{"formula": "Hf2STe3", "sg": "C2/m", "case": "neutral Hf vacancy (8-fold site), 36-atom cell", "xc": "BEEF-vdW", "electronic density of states near the Fermi level (within about 0.4 eV) [states/eV per atom]": 0.308}
{"formula": "Sc2IrO6", "sg": "P42/mnm", "xc": "r2SCAN", "electronic density of states near the Fermi level (within about 0.4 eV) [states/eV per atom]": 0.585}
{"formula": "In3AlAs4", "sg": "No. 166", "case": "neutral aluminum antisite on the arsenic site (Al(As)) (next to 6 In), 32-atom cell", "xc": "PBEsol", "electronic density of states near the Fermi level (within about 0.4 eV) [states/eV per atom]": 0.424}
{"formula": "NbW", "sg": "No. 129", "xc": "r2SCAN", "electronic density of states near the Fermi level (within about 0.4 eV) [states/eV per atom]": 0.663}
{"formula": "RhAl3", "sg": "No. 136", "case": "iridium at the rhodium position (Ir(Rh)), 1 in 8", "xc": "MS0", "electronic density of states near the Fermi level (within about 0.4 eV) [states/eV per atom]": 0.213}
{"formula": "fluorite-type PtSn2", "sg": "No. 225", "case": "scandium at the tin position (Sc(Sn)), 1 in 16", "xc": "PBEsol", "electronic density of states near the Fermi level (within about 0.4 eV) [states/eV per atom]": 0.360}
{"formula": "SrCaNi4Sn2", "sg": "No. 187", "case": "neutral nickel-site vacancy (V(Ni)) (7-fold site), 32-atom cell", "xc": "HSE06", "electronic density of states near the Fermi level (within about 0.4 eV) [states/eV per atom]": 0.461}
{"formula": "La2Ni3ZnSi4", "sg": "P-4m2", "xc": "BEEF-vdW", "electronic density of states near the Fermi level (within about 0.4 eV) [states/eV per atom]": 0.450}
{"formula": "Fe2ZnGa", "sg": "No. 123", "case": "neutral iron-site vacancy (V(Fe)), 32-atom cell", "xc": "r2SCAN", "electronic density of states near the Fermi level (within about 0.4 eV) [states/eV per atom]": 0.505, "spin polarization near the Fermi level [%]": -31.18, "net spin magnetisation per cell [μB]": 38.64, "maximum site-projected spin moment [μB]": 2.780}
{"formula": "MoSi2-type Au2Al", "case": "cadmium at the aluminum position (Cd(Al)), 1 in 16", "xc": "SOGGA11", "electronic density of states near the Fermi level (within about 0.4 eV) [states/eV per atom]": 0.259}
{"formula": "Co2AgS4", "sg": "No. 141", "case": "phosphorus at the sulfur position (P(S)), 1 in 16", "xc": "r2SCAN", "electronic density of states near the Fermi level (within about 0.4 eV) [states/eV per atom]": 0.462}
{"formula": "Rh8Al7Sb", "sg": "Fd-3m", "case": "far pair", "xc": "PBEsol", "electronic density of states near the Fermi level (within about 0.4 eV) [states/eV per atom]": 0.541, "pair interaction energy (negative = attractive) [eV]": -0.129}
{"formula": "fluorite-type nickel disilicide", "case": "rhenium at the nickel position (Re(Ni)), 1 in 8", "xc": "optB88-vdW", "electronic density of states near the Fermi level (within about 0.4 eV) [states/eV per atom]": 0.287}
{"formula": "LuMn4Al8", "sg": "C2/m", "case": "Pb substituting for Al (14-fold site), 1 in 16", "xc": "r²SCAN+rVV10", "electronic density of states near the Fermi level (within about 0.4 eV) [states/eV per atom]": 0.564}
{"formula": "Au3Ag3Ga", "sg": "No. 176", "case": "lead at the gallium position (Pb(Ga)), 1 in 4", "xc": "r2SCAN", "electronic density of states near the Fermi level (within about 0.4 eV) [states/eV per atom]": 0.275}
{"formula": "Ir2CuZn5", "sg": "No. 139", "case": "rhodium at the iridium position (Rh(Ir)), 1 in 8", "xc": "vdW-DF-C09", "electronic density of states near the Fermi level (within about 0.4 eV) [states/eV per atom]": 0.339}